Task: estimate the HSE06 result for a near-interface V_O–N defect in the o-HfO2(100)/a-SiO2 stack (0.3 Å beyond interface 1, inside orthorhombic HfO2) (remark: one site in one model; the defect moves or rebonds away from this site; includes a wider rearrangement of the stack; not checked against measurements).
Answer: binding energy (positive if bound) relative to a free N atom (Fermi level at the VBM of orthorhombic HfO2) 8.47 eV

Task: estimate the HSE06 result for model 2 of the a-SiO2/a-InGaZnO4 interface with a nearby O vacancy and added N (1.2 Å from interface 1 on the amorphous InGaZnO4 side) (remark: one site in one model; the defect moves or rebonds away from this site; a nearby site is lower; a lower state of another sort isn't counted; a lower structure may be missing; includes a wider rearrangement of the stack; an unsure charge correction; not checked against measurements).
Answer: dissociation energy for release of a free N atom, EF = E_VBM of a-InGaZnO4 7.74 eV and energy released on binding a free N atom, with the Fermi level at mid-gap of amorphous InGaZnO4 3.80 eV